CrAl2HgCl8 [P-4, #81] | r2SCAN+U | calculated density: 2.78 g/cm3 | E_compound − E_competing phases: 69 meV per atom
SrCsCl3 [Imma, #74] | r2SCAN+rVV10 | calculated density: 3.12 g/cm3 | E_coh: 4.02 eV per atom
Ir2WLi [Fm-3m, #225] | r²SCAN | calculated density: 17.13 g/cm3 | E_coh: 6.16 eV per atom | total DOS at the Fermi energy: 0.69 per eV per atom
Hg2La [P6/mmm, #191], non-spin-polarized | r²SCAN | calculated density: 11.26 g/cm3 | E_coh: 2.20 eV per atom | total DOS at the Fermi energy: 0.78 per eV per atom
rock-salt SnTe | r2SCAN+rVV10 | calculated density: 6.45 g/cm3 | E_compound − E_competing phases: -39 meV per atom | E_coh: 3.27 eV per atom | total DOS at the Fermi energy: 0.00 per eV per atom; vs measured: density = 6.45 g/cm³ (cubic), cohesive energy = 568 kJ/mol (heats of formation)
Au2MgO4 [I4_1/a, #88] | r²SCAN | calculated density: 9.66 g/cm3 | E_compound − E_competing phases: -17 meV per atom | E_coh: 3.81 eV per atom
PbTh [Fm-3m, #225] | GGA-PBE | calculated density: 10.68 g/cm3 | E_compound − E_competing phases: 79 meV per atom | E_coh: 4.88 eV per atom | total DOS at the Fermi energy: 0.35 per eV per atom; vs measured: PbTh (tetragonal, related to α-ThSi2, I41/amd): density = 12.51 g/cm³ (X-ray density, X-ray powder diffraction)
Os2W [Cmcm, #63] | GGA-PBE | calculated density: 20.96 g/cm3 | E_compound − E_competing phases: 67 meV per atom | E_coh: 8.39 eV per atom | total DOS at the Fermi energy: 0.75 per eV per atom
Cu2NpGe2 [I4/mmm, #139] | r²SCAN | calculated density: 9.85 g/cm3 | E_compound − E_competing phases: -106 meV per atom | E_coh: 4.43 eV per atom | total DOS at the Fermi energy: 0.26 per eV per atom
KLiOs2O6 [P63/mmc] | r²SCAN | calculated density: 6.63 g/cm3 | E_coh: 5.04 eV per atom
H2SiB2O4 [I-42d, #122] | GGA-PBE | calculated density: 0.75 g/cm3 | E_compound − E_competing phases: 42 meV per atom | E_coh: 5.56 eV per atom
GdLaI5Br [P1, #1] | r2SCAN+rVV10 | calculated density: 4.76 g/cm3 | E_compound − E_competing phases: 47 meV per atom | E_coh: 3.88 eV per atom
LiSnTe2 [I41/amd] | r²SCAN | calculated density: 5.68 g/cm3 | E_compound − E_competing phases: 35 meV per atom | E_coh: 2.89 eV per atom | total DOS at the Fermi energy: 0.30 per eV per atom
Li3Ni4F18 [R3] | r2SCAN+U | calculated density: 3.82 g/cm3 | E_compound − E_competing phases: 23 meV per atom
NbRb2Cl4F2 [C2/m, #12] | r2SCAN+rVV10 | calculated density: 3.24 g/cm3 | E_compound − E_competing phases: -12 meV per atom | E_coh: 4.18 eV per atom
YB3 [Pbam, #55] | GGA-PBE | calculated density: 4.37 g/cm3 | E_coh: 6.19 eV per atom | total DOS at the Fermi energy: 0.21 per eV per atom
SnCaLi [P-6m2, #187] | GGA-PBE | calculated density: 3.64 g/cm3 | E_compound − E_competing phases: -8 meV per atom | E_coh: 2.80 eV per atom | total DOS at the Fermi energy: 0.37 per eV per atom
BeCrB [Cmcm, #63] | r²SCAN | calculated density: 4.66 g/cm3 | E_compound − E_competing phases: 81 meV per atom | E_coh: 4.72 eV per atom | total DOS at the Fermi energy: 0.31 per eV per atom
YPt2GaGe [Cmme], no spin | r²SCAN | calculated density: 11.27 g/cm3 | E_coh: 5.45 eV per atom | total DOS at the Fermi energy: 0.458 per eV per atom
BaSe2 [C2/c] | r2SCAN+rVV10 | calculated density: 4.96 g/cm3 | E_compound − E_competing phases: 11 meV per atom | E_coh: 4.18 eV per atom; vs measured: density = 4.94 g/cm³ (ThC2 type, X-ray diffraction)
Cu3AgGe4O12 [P2/m, #10] | r²SCAN | calculated density: 5.13 g/cm3 | E_compound − E_competing phases: 68 meV per atom | E_coh: 4.48 eV per atom
α-Pt2Si | GGA-PBE | calculated density: 14.66 g/cm3 | E_compound − E_competing phases: -129 meV per atom | E_coh: 5.93 eV per atom | total DOS at the Fermi energy: 0.25 per eV per atom; vs measured: density = 16.268 g/cm³ (X-ray)
B2 PtHf | GGA-PBE | calculated density: 16.73 g/cm3 | E_compound − E_competing phases: 167 meV per atom | E_coh: 6.92 eV per atom | total DOS at the Fermi energy: 0.78 per eV per atom
CoKF4 [P2_1/m, #11] | r2SCAN+U | calculated density: 3.06 g/cm3